DFT results

When BaAu2O4 (I41/a) is calculated with DFT-r2SCAN, the E_f is -1.22 eV per atom.

We ran vdW-DF-cx on GeMoO2 (R-3m, no. 166) and found that its E_f is -1.35 eV per atom.

We ran r2SCAN+rVV10 on KHg(OCN)3 (Pnma, no. 62) and found that its E_f is -0.65 eV per atom.

We ran r2SCANh on Sr16ScRh7Ta8O48 (I4/m, no. 87) and found that its E_f is -2.87 eV per atom.

When ScNiSn (Pnma, no. 62) is calculated with DFT-r2SCAN, the E_f is -0.65 eV per atom.

When Sc8OsV7O32 (C2) is calculated with DFT-r2SCAN, the E_f is -2.98 eV per atom.

We ran r2SCAN+rVV10 on Cu2SnSe2S (Cc) and found that its E_f is -0.35 eV per atom.

We ran r2SCAN+rVV10 on Y3Te2 (P-3m1, no. 164) and found that its E_f is -1.17 eV per atom.

We ran DFT-r2SCAN on Ba3SrSn2O6 (P-3m1) and found that its E_f is -2.47 eV per atom.

We ran DFT-r2SCAN on La2Rh2Au (P4/mbm, no. 127) and found that its E_f is -0.78 eV per atom.

We ran r2SCAN+rVV10 on ZnTiNb2O8 (P2, no. 3) and found that its E_f is -2.86 eV per atom.

When Ba4Sb2O9 (P63/m) is calculated with DFT-r2SCAN, the E_f is -2.48 eV per atom.

When La2MgNi2 (P4/mbm, no. 127) is calculated with DFT-r2SCAN, the E_f is -0.25 eV per atom.

When RuSb16Si16Te47 (P1, no. 1) is calculated with r2SCAN+rVV10, the E_f is -0.11 eV per atom.

We ran r2SCAN+U on Bi7Cu16SeO32 (C2, no. 5) and found that its E_f is -0.91 eV per atom.

We ran DFT-r2SCAN on InSbTe (P2_1/m, no. 11) and found that its E_f is -0.32 eV per atom.

When 10H-ZnS is calculated with DFT-HSE06, the E_f is -0.97 eV per atom. Experimentally, ZnS (zincblende, F-43m) has a formation enthalpy of -206 kJ/mol, or -1.068 eV/atom (298.15 K).

When ThRh3As2 (C2/m, no. 12) is calculated with DFT-r2SCAN, the E_f is -0.95 eV per atom.

We ran r2SCAN+rVV10 on NaGaBr4 (Pnma, no. 62) and found that its E_f is -1.25 eV per atom.

When TiV2O4 (Fd-3m) is calculated with DFT-HSE06, the E_f is -2.85 eV per atom.

When Na5YO4 (Pmmn, no. 59) is calculated with r2SCAN+rVV10, the E_f is -1.98 eV per atom.

We ran DFT-r2SCAN on YNi2Al3 (P6/mmm, no. 191) and found that its E_f is -0.69 eV per atom.

We ran DFT-HSE06 on Cu2ZnGeTe2S2 (C2, no. 5) and found that its E_f is -0.41 eV per atom.

We ran DFT-r2SCAN on CaRuSi2 (P2_1/m, no. 11) and found that its E_f is -0.69 eV per atom.